Computed values

| Formula | System | Method | Remark | Threshold energy for recoil ejection [eV] | Eth(recoil)/E_removal(frozen atoms) |
|---|---|---|---|---|---|
| Si(111), with one H on each top Si atom, then modified (added HCl: 0.9 per nm²) | recoil ejection of SiCl from the surface, kick along the outward normal to the group SiCl as a whole, which has 3 Si-Si bonds to the surface and whose Si lies 2.24 Å below the highest atom, 1.15 nm² cell at 0 K | r2SCAN molecular dynamics | this method missed its lab check on differences between elements' cohesive energies; the threshold for a recoil of one of its atoms alone could be quite different | 9.21 | 1.46 |